Calculated properties

rev-vdW-DF2 predicts that the reaction ZrI* + H* → Zr* + HI* on Al-terminated D023-ZrAl3(110) (remark: this method missed its lab check; no saddle was found on the path) has a barrier along the proposed path, relative to the separately adsorbed reactants of 2.55 eV.
rev-vdW-DF2 gives the reaction Me-amd* + HI* → HMe-amd* + I* on Cu(111) (HMe-amd: N,N'-dimethylacetamidine, Me-amd: N,N'-dimethylacetamidinate) (remark: this method missed its lab check; no saddle, as the path falls straight to the products) a barrier along the proposed path, relative to the separately adsorbed reactants of 0.00 eV.
optB88-vdW//rev-vdW-DF2 gives the step RhCl(CO)₂* + Al* → Rh(CO)₂* + AlCl* on Rh(111) with a preadsorbed Al coverage of 11.9 nm⁻² (surface cell area 1.01 nm²) (remark: the same calculation in rev-vdW-DF2 missed its lab check on clean surfaces' barriers; a bond is so stretched that an adsorbate may be little more than its pieces; an adsorbed state may be short-lived; it may split as it lands; the surface itself rearranges; the layer rearranges into a higher form than its reference, and a lower one may exist; the search may have missed a lower arrangement of the layer; the barrier may be too low, as DFT didn't follow the whole path; no saddle, as the path falls straight to the products) a barrier along the proposed path, relative to the separately adsorbed reactants of 0.16 eV.